Simulation summary

Li$_{3}$HTeO$_{5}$ (P$\bar{1}$)
functional: r2SCAN
bulk modulus: 57 GPa

ReTiO₄ (I4₁md, no. 109)
functional: r2SCAN+U
bulk modulus: 249 GPa

Hf$_{3}$Te (C2/m)
functional: r2SCAN
bulk modulus: 29 GPa

Tl2UO6 (Pbcn)
functional: r2SCAN+rVV10
bulk modulus: 119 GPa

Pd$_{5}$Se$_{8}$ (F$\bar{4}$3m)
functional: r2SCAN
bulk modulus: 62 GPa

Tl2PoTe3 (R-3m)
functional: r2SCAN
bulk modulus: 19 GPa

BeCN$_{2}$ (Pc)
functional: r2SCAN
bulk modulus: 111 GPa

NbO$_{2}$ (I4$_{1}$/a)
functional: r2SCAN
bulk modulus: 229 GPa
observed: NbO2 (tetragonal, I41/a): bulk modulus 235.42 GPa (296 K, adiabatic, Hill average from single-crystal constants, ultrasonic pulse)